Calculations on LiCrSe2 [R3m] with r2SCAN+rVV10 yield an electron band mass of 0.63 m₀.

Calculations on In4Se5S [Cm] (ε_[010] = +1.2%, uniaxial) with HSE06+D3(BJ) yield a computed lowest direct bandgap of 1.153 eV, a strain energy Es of 0.986 meV atom⁻¹ and a σ_uniaxial (tensile > 0) of 1.080 GPa.

With PBEsol+DMFT, we obtain for VZrSnSe6 [R3] a maximum dynamically screened moment of a d shell in the paramagnetic state of 0.693 Bohr magnetons, a maximum equal-time d-shell moment of 1.921 Bohr magnetons and a ratio of the quasiparticle effective mass to the band mass of 1.456.

With CHGNet 0.3.0 (machine-learned potential), we obtain for MgZn3O4 [P3m1] (+1.5% uniaxial strain along [0001]) a strain energy Es of 0.866 meV atom⁻¹ and a σ_uniaxial (tensile > 0) of 1.571 GPa.